## Si(100)-(2×1), with one H on each dimer atom, C atom (in C2H2; bonded to H and C, and to Si of the surface; one of 2 alike) of reacted C2H2 (inserted into a surface Si-Si bond), coverage 0.85 per nm²
HSE06 ΔSCF on r2SCAN+rVV10 geometries results
remark: not checked against measurements; other products may be lower; less sure, as electrons probably drifted into a level that the hole pulls down
ΔBE(C 1s) vs. C bonded to H and C in C2H2(g): -2.86 eV

## aqueous cleavage of the Sn-O bond of Sn(OH)3-OIn(OH)2(H2O) (a cluster model of an oxide of In, Ga, Zn or Sn, such as IGZO or ITO) by oxalic acid, 3 further explicit waters, etchant at 1 mol/L, a path on which the metal first binds the new group
ωB97M-V/SMD//B3LYP-D4 results
remark: this method missed its lab check; the change with temperature is unreliable; the metal has fewer neighbors than in many solids, so may react far more easily than its film; the metal may hold too few waters; ωB97M-V's barriers on metals are below measured ones; forms with a further bridge, which can be much lower, were left out
Gibbs energy of activation at 80 °C taken as the largest increase from the reactants or any preceding minimum: 65.6 kJ/mol
log10 of the per-bond transition state theory rate in s⁻¹ at 80 °C in 1 M etchant: 3.2

## amorphous HfO2 surface with an OH density of 6.7 nm⁻², reaction O-[C6H11]* + HfCp(NMe2)3 → O-Hf(C5H5)(NMe2)2* + [C6H11]NMe2 (HfCp(NMe2)3 = (cyclopentadienyl)tris(dimethylamido)hafnium) at a full inhibitor layer of 3-hexyne (bound by hexyne + H* → C6H11*; 2.5 per nm²), less one molecule per cell,, 1.19 nm² cell
optB88-vdW//r2SCAN+rVV10 results
remark: not checked against measurements; an unconfirmed saddle; one patch of a glass that a learned potential made
ΔE_TS (vs. separated reactants): 0.20 eV
energy barrier with respect to the adsorbed state: 1.60 eV

## amorphous Al2O3 on amorphous Si3N4, O atom (bonded to 4 Al at 1.80 to 1.98 Å; 2.4 Å into the amorphous Al2O3 from the interface) in a stack
HSE06 ΔSCF results
remark: atoms' shifts narrowly missed their lab check; one small model of the interface
ΔE_B(O 1s) referenced to the average line position inside the a-Al2O3 layer: 0.51 eV

## aluminium nitride, interstitial Ni atom
DD-RSH-CAM results
shortest Ni–N bond length, q = +2: 2.05 Å
shortest Ni–N bond length, q = +1: 2.03 Å
shortest Ni–N bond length, q = 0: 1.94 Å
shortest Ni–N bond length, q = -2: 1.99 Å

## Ge (Fd-3m) with In on 1.56% of the Ge sites (6.8×10²⁰ cm⁻³), periodic array of neutral dopants, at the undoped r2SCAN lattice, no spin-orbit coupling, conduction band edge taken at L
TASK on r2SCAN geometries results
remark: not checked against measurements
root-mean-square matrix element for hole scattering by dopants, multiplied by the cell volume, at wavevector transfer 0.55 Å⁻¹ and 0.38 eV from the band edge: 100 eV Å³

## amorphous InGaZnO4 (a-InGaZnO4), Ga atom (bonded to 4 O; 2.49 Å from the defect) at interstitial H (charge -1; as a hydroxyl; nearest metals Zn at 2.3 Å, Ga at 2.3 Å, Ga at 2.5 Å, Ga at 2.6 Å and Zn at 2.9 Å)
r²SCAN results
remark: not checked against measurements; a learned potential made the glass; it may ionize in a larger cell; metals trap two of the electrons, and in HSE06 such forms are almost never as stable as charge +1; without the cell's charged background, about 0.2 eV higher per unit of positive charge; with the core hole its sign may differ
Ga 1s XPS binding energy shift (initial-state approximation) referenced to the mean of all Ga sites in the defect-free film: 0.11 eV
Ga 1s BE shift (initial state only, same atom, defective minus pristine): 0.24 eV

## CH3CH(CH3)OH on Ir(111)
optB88-vdW//rev-vdW-DF2 results
remark: the same calculation in rev-vdW-DF2 missed its lab check
adsorbate binding energy (negative = attractive): -0.91 eV
formation energy relative to CH4(g), H2O(g) and H2(g): 1.21 eV

## rutile TiO2, (001) film at +3% biaxial strain, space group I-4
LDA results
remark: not checked against measurements
strain energy relative to the unstrained cell: 60.2 meV per formula unit
mean of the two in-plane principal stresses (tension taken as positive): 9.3 GPa

## F in place of one Ti atom 4.5 Å below the Si-terminated C49-TiSi2(021) surface, axes a < c < b, F relaxes off the site
rev-vdW-DF2 results
remark: the real surface would probably be partly covered by its own adatoms
h_F above the clean-surface top atomic plane: -3.80 Å
distance of F from the ideal lattice position: 1.06 Å
d_min(F–Si): 1.77 Å
Bader effective charge of F: -0.93 e
maximum host-atom displacement Δr_max: 0.65 Å

## interstitial N at the coincidence interface of B20 CoSi(001) with bcc Ta(110), one solute atom per 1.15 nm², matched at 6:15 surface cells, rotated by 1°, Ta strained by 2.7% and -3.2%
RPBE results
remark: the same calculation in r2SCAN missed its lab check; an idealized interface, with no sites tried inside the Ta; the interface was relaxed in a higher electronic state; the host has moments that may be an artifact; the conductor would break within itself first
Rice-Wang change in work of separation per solute atom, solute on the Ta fracture surface (negative if embrittling): -0.97 eV

## gaseous NiHF, name: fluorohydridonickel
binary-encounter-Bethe (BEB) theory on Hartree-Fock orbitals with an ωB97M-V threshold results
remark: not checked against measurements; its ionization threshold is unsure; Hartree-Fock's electronic state may differ from DFT's
total electron-impact ionization cross section Q_ion(100 eV): 4.26 Å²
total electron-impact ionization cross section Q_ion(200 eV): 3.91 Å²
total electron-impact ionization cross section Q_ion(500 eV): 2.69 Å²
total electron-impact ionization cross section Q_ion(1000 eV): 1.77 Å²

## one Ru atom on free-standing graphene with a 555-777 divacancy
r2SCAN+rVV10 results
remark: this method missed its lab check
E_b at the lowest-energy site, relative to the free atom (positive = bound): 2.93 eV
transition-state energy for penetration relative to the free atom: 0.11 eV
formation energy at the most stable site, referenced to bulk Ru: 3.74 eV
energy change on moving one Ru atom from the bulk to the transition state for crossing the sheet: 6.79 eV
energy relative to an adatom on the pristine sheet at its deepest site: -1.49 eV
E_TS for penetration vs. adatom on the pristine sheet: 1.55 eV

## gaseous C3F8, name: octafluoropropane
ωB97M-V//ωB97X-D3(BJ) results
remark: probably too low, as the hole spreads too widely
vertical ionization potential: 13.39 eV

## gaseous Ru(C4H6)(CO)⁻, doublet, anion of: (butadiene)(carbonyl)ruthenium
ωB97X-D3(BJ) results
ZPE correction: 2.559 eV

## Be-Ge co-doped wurtzite AlN with 25% Be and 25% Ge on the cation sites, stress-free, one quasi-random Al24Be12Ge12N48 cell
r2SCAN+rVV10 results
density: 4.034 g/cm³
effective IR-active phonon frequency for E ⊥ c: 619 cm-1
ω_eff,∥ of the polar phonons (∥ c): 594 cm-1

## α-SnO in P4/nmm, Br on O's site
r2SCAN+rVV10 with HSE06 band edges + a hydrogenic model with r2SCAN's band mass results
remark: an unsure finite-size correction; this method missed its lab check
trap level E_t − E_v (+/0): 0.26 eV
trap depth E_c − E_t (+/0): 0.01 eV

## reaction AlCpCl* → Al(Cp)* + Cl* on Al-terminated γ-TiAl(110)
RPBE//rev-vdW-DF2 results
activation energy from the adsorbed reactant: 0.26 eV

## hydrogenated amorphous silicon carbonitride (SiCN:H) with 21% H (modelled as Si46N32C26H28), reaction Si-N + H2O → Si-OH + H-N of one molecule with one Si-N bond, at one 1.79 Å bond picked as typical, with the attacked Si bonded to 4 N, and the leaving N to 3 Si at angles of 115° and 124° to the bond, in the product
r2SCAN+rVV10 results
remark: the glass is a bond-switching model
net atomic charge on the attacked Si (Bader): 3.03 e
QTAIM charge of the leaving N atom: -2.11 e
net atomic charge of the molecule's O from Bader analysis: -1.46 e
Bader charge on the transferred H atom: 0.54 e

## clean Co(0001) surface, reaction Ru(EtCp)(NC4H4) → C11H12NRu* + H* (by C-H scission; Ru(EtCp)(NC4H4) = (ethylcyclopentadienyl)(pyrrolyl)ruthenium), 0.84 nm² cell, gas at 10 Pa
transition-state theory on optB88-vdW//r2SCAN+rVV10 results
remark: r2SCAN+rVV10 missed its lab check on sticking probabilities; a higher saddle may lie on the way; crowded by its periodic images; with estimated vibrations
lg(k_rev/s⁻¹), T = 250 °C: 8.1
log10 γ (γ = reaction probability per collision) at 250 °C: 0.0

## the reaction CH2C(O)CHCHCH* → CH2C(O)CHCCH* + H* on Mo(110)
harmonic transition-state theory on RPBE//rev-vdW-DF2 results
log10(k_1/s⁻¹), forward step, T = 200 °C: 8.0
log10(k_1/s⁻¹), forward step, T = 300 °C: 9.0
log10(k_1/s⁻¹), forward step, T = 400 °C: 9.6
base-10 logarithm of the per-site reverse rate constant in s⁻¹ at 300 °C and unit coverages: 3.8

## one Co atom in Ru(0001) (substitutional site, top surface layer)
r2SCAN+rVV10 on rescaled rev-vdW-DF2 geometries results
remark: the same calculation in rev-vdW-DF2 missed its lab check on pure metals; reference state: a lower magnetic state may have been missed
E_seg (vs. equivalent site 4.2 Å deep, negative when this site is preferred): -0.47 eV

## bare Au(111) surface, ordered monolayer of the carboxylic acid C5H10O2 (R-COOH → RCOO* + ½ H2, R = butyl), 4.58 molecules per nm², 1 per cell
optB88-vdW on rev-vdW-DF2 geometries results
remark: not checked against measurements; without the herringbone reconstruction
average reaction energy per adsorbate (uncoated surface and gas as reference, negative = favourable): -0.21 eV

## initially bare amorphous Al2O3, after replacing 5.4 O per nm² by 2 Cl each, reaction O(surface) + Cl2(g) → 2 Cl(surface) + 1/2 O2(g), 1.11 nm² cell
HSE06//r2SCAN+rVV10 results
remark: not checked against measurements; a rebuilt layer, which a real surface needn't reach; one patch of a glass that a learned potential made
coverage-averaged reaction energy, 0 → this coverage: 0.07 eV

## oxygen interstitial (O_i) in a-In-Ga-Zn-O with In:Ga:Zn = 1:4:1, charge 0, as a peroxide ion, with O bonded to Ga at 1.89 Å, In at 2.11 Å, and O bonded to Ga at 1.94 Å, Zn at 2.10 Å
r²SCAN results
remark: a learned potential made the glass
oxygen–oxygen bond length: 1.447 Å
highest harmonic frequency from a partial Hessian of the defect atoms only: 942 cm-1
mean Bader charge on those oxygen atoms: -0.71 e

## aqueous conversion of [In(HSO4)(H2O)5]²⁺ (octahedral, singlet, ligand bound by 1 sulfuryl O, protonated at sulfuryl O) to [In(HSO4)(H2O)6]²⁺ (capped trigonal prismatic, singlet, ligand bound by 1 sulfuryl O, protonated at sulfuryl O), balanced by liquid water; ligand, in any protonation state: sulfate
PBE0-D3(BJ)/SMD//B3LYP-D4 with no outer waters results
remark: not checked against measurements
ΔG°(25 °C): 22.3 kJ/mol

## ligand-exchange pathway from WF6 + SiH2Cl2 to WHF5 + SiHCl2F in the gas phase
ωB97X-D3(BJ) results
change in entropy from reactants to products at 298 K and 1 bar: 41.3 J/(mol K)
ΔZPE of reaction: -0.1 kJ/mol

## native cobalt oxide, modelled as wurtzite CoO(0001) with 5.7 bridging OH/nm², reaction pyridine → C5H4N* + H* (by C-H scission), 1.40 nm² cell
rev-vdW-DF2//r2SCAN+rVV10 results
remark: r2SCAN+rVV10 missed its lab check on barriers; a lower path may exist; includes a rearrangement of the surface; other bonds change too; this method nearly closes the oxide's gap
energy barrier with respect to the adsorbed state: 0.93 eV

## the reaction CNH2* → CNH* + H* on Si-terminated NbSi2(10-12)
rev-vdW-DF2 results
remark: the surface itself rearranges
N-H separation at the saddle point for the dissociating bond: 1.47 Å
absolute value of the transition-state imaginary frequency, frozen slab: 1376 cm-1
net Bader charge of the adsorbate at the transition state: -1.37 e
ZPE difference between transition state and initial state: -0.23 eV

## polar o-HfO2 with 6.25% of the cations replaced by Ce, (001) film at -1% biaxial strain, one quasi-random Hf30Ce2O64 cell
HSE06 on r2SCAN+rVV10 geometries results
remark: not checked against measurements
calculated band-gap energy (counting any defect levels): 4.1 eV

## solid Ga(C4H10O)Cl3 (C4H10O has SMILES CCOCC), molecular crystal, space group P21/c, 4 formula units per primitive cell, hypothetical packing copied from the Al analogue
rev-vdW-DF2 results
remark: this method missed its lab check on differences between like compounds; melting and decomposition are ignored; this method overstates metal-organics' vapor pressures, on average over tenfold; this functional's sublimation energies depend on the pseudopotentials
log₁₀(P_sat/Pa) at 25 °C: 0.2
log₁₀(P_sat/Pa) at 75 °C: 2.4
log₁₀(P_sat/Pa) at 125 °C: 4.0
T_sub(P_vap = 1 Torr): 341 K

## amorphous SiO2 functionalized with Si-CH3 at 4.1 groups per nm², etch step (*O)2Si(CH3)2 + HF(g) + H2O(g) → (*O)SiF(CH3)2 + *OH + H2O(g) (HF breaking the Si-O back bond, with H2O as the proton's relay), at the Si that starts bonded to O at 1.64, O at 1.65, C at 1.84 and C at 1.85 Å, whose 1.65 Å bond breaks, 1.45 nm² cell
HSE06-D3(BJ)//r2SCAN+rVV10 with a ωB97M-V cluster correction results
remark: not checked against measurements; a better way to the gas may need less; may include the release of crowding strain; one patch of a glass that a learned potential made; one site of one small amorphous model
desorption energy E_des of the volatile product: 0.19 eV